gaseous AlH(nBu)⁻, anion of: butylhydridoaluminium / ωB97M-V//ωB97X-D3(BJ) / ground-state spin multiplicity: 1
methylated a-SiO₂ slab modeling SiOCH, bearing 2.8 Si-CH₃ groups and 1.4 OH groups per nm², reaction O-H* + Ru(tmm)(CO)3 → O-Ru(CO)3(tmm·H)* (Ru(tmm)(CO)3 = tricarbonyl(trimethylenemethane)ruthenium) at a full inhibitor layer of octylphosphonic acid (bound by OctPO3H2 + OH* → PC8H18O3* + H2O; 0.7 per nm²), 1.45 nm² cell, gas at 10 Pa / transition-state theory on r2SCAN+rVV10 (remark: not checked against measurements; one patch of a glass that a learned potential made; the product can fall back, so it assumes a further step that takes 1 s; the slab may have a lower form; with estimated vibrations) / log10 of the net rate per site in s⁻¹, ignoring competing reactions (150 °C): -25.9 / log10 of the net rate per site in s⁻¹, ignoring competing reactions (250 °C): -23.6 / log10 of the net rate per site in s⁻¹, ignoring competing reactions (350 °C): -22.0
baddeleyite-type hafnium oxide, missing hafnium atom, net spin 1 μB at charge -3 and 0 μB at charge -4 / HISS (remark: one charge is never the lowest (negative U); the host also self-traps holes; such values missed their lab check) / emission width at 0 K (hole capture at charge -4): 0.54 eV
SiI₃N(CH₃)₂* → SiI₂N(CH₃)₂* + I* on Si-terminated TiSi(210) (b < c < a) / harmonic transition-state theory on rev-vdW-DF2 (remark: this method missed its lab check on barriers) / log10 of the forward rate constant in s⁻¹ (200 °C): 12.0 / log10 of the forward rate constant in s⁻¹ (300 °C): 12.2 / log10 of the forward rate constant in s⁻¹ (400 °C): 12.3 / log10 of the backward rate constant in s⁻¹ (300 °C, per site at unit coverages): -4.2 / log10 of the reaction probability per collision from the gas (300 °C): 0.0
pair of neutral Te and Os atoms in vacuum, lowest electronic state found, classical scattering by the repulsive part of the potential, by centre-of-mass energy / scalar-relativistic MP2 (remark: not checked against measurements) / momentum-transfer cross section (at 100 eV): 5.64 Å² / momentum-transfer cross section (at 300 eV): 3.75 Å²
gaseous Sb(iBu)Cl2 / PBE0-D3(BJ) / Sb-C distance (centre to ligand): 2.152 Å / Sb-Cl distance (centre to ligand): 2.353 Å / intrinsic atomic orbital charge on the central Sb: 0.96 e / Bader charge on the central Sb: 1.40 e
Al (aluminum) (Fm3̄m, #225), brittle cleavage along a (111) sheet of Re solutes occupying Al lattice sites, 3.63 Re per nm² or 1 per 4 primitive cells of the plane, neutral cell, cut between atomic planes 2.30 Å apart / PBEsol on rescaled r2SCAN geometries (remark: not checked against measurements) / change in the rigid work of separation per Re atom (from the pure crystal's): 1.00 eV / peak traction (in rigid separation, estimated at r2SCAN's peak opening): 16.6 GPa / relative change in the peak traction (from the pure crystal's, estimated at r2SCAN's peak opening): 36.4 %
a Si vacancy with added H near the interface of SiO2 on the polar faces of 4H-SiC, 3.2 Å into the 4H-SiC from interface 1, the Si face, (0001), of 4H-SiC against SiO2 / DFT-r2SCAN (remark: one site in one model; the defect moves or rebonds away from this site; not checked against measurements) / binding energy (positive if bound) relative to interstitial H 7.0 Å into the 4H-SiC (Fermi level at the VBM of 4H-SiC): 1.28 eV